{"formula": "LiLaSn2O6", "sg": "R3, no. 146", "xc": "r²SCAN", "harmonic average of the effective mass of holes over crystal directions [m0]": 2.000}
{"formula": "Ga5PAs2Sb2", "sg": "Imm2, no. 44", "case": "lattice fixed to that of In5PAs2Sb2", "xc": "HSE", "calculated band gap [eV]": 0.00}
{"formula": "hexagonal Ni3Sn", "case": "-1.6% (10-10) biaxial strain", "xc": "r²SCAN", "lowest zone-centre optic mode frequency (negative when imaginary) [cm⁻¹]": 100.2}
{"formula": "BaNiZnBr6", "sg": "P312, no. 149", "xc": "HSE", "elastic stiffness coefficient c44 [GPa]": 13.31, "largest local magnetic moment (spin contribution) [μB]": 1.663, "Poisson's ratio from the Hill-averaged bulk and shear moduli": 0.337, "isotropic aggregate V_P [km s⁻¹]": 3.183, "speed of sound (shear waves, polycrystal) [km s⁻¹]": 1.580, "θ_D from elastic constants [K]": 168.0}
{"formula": "SC16 gallium arsenide", "xc": "GFN1-xTB (tight binding)", "lowest zone-centre optic mode frequency (negative when imaginary) [cm⁻¹]": 52.93}
{"formula": "Sr3Ti2PbO9", "sg": "P-3m1, no. 164", "xc": "HSE", "formation energy [eV per atom]": -2.71}
{"formula": "LiTi2Ir3", "sg": "P4/mmm", "xc": "LAK", "electronic density of states near the Fermi level (within about 0.2 eV) [states/eV per atom]": 0.307}
{"formula": "MoPt2-type VNi2", "case": "-0.8% (010) biaxial strain", "xc": "r²SCAN", "remark": "without LO-TO splitting", "highest optical phonon frequency at Γ [cm⁻¹]": 283}